Tl2Au2P2Se6 in C2/m, (100) surface, ending in Tl over Se and 2 Se, from the bulk band edges
functional: r²SCAN+rVV10
ionization potential (IP): 4.93 eV

BaO3Sr2(0 1 0) slab in No. 71, BaO3Sr2 termination above BaO3Sr2, from the bulk band edges
functional: HSE06
ionization potential (IP): 4.13 eV